| formula | symmetry | method | compound formation energy from RPA total energies [eV atom⁻¹] |
|---|---|---|---|
| V3MoN4 | P-4m2 | the RPA on formation and cohesion (on r²SCAN's orbitals) | -0.76 |